Computed values

compound  functional  cell volume per atom [Å^3/atom]
lutetium hafnate pyrochlore  PBEsol  12.5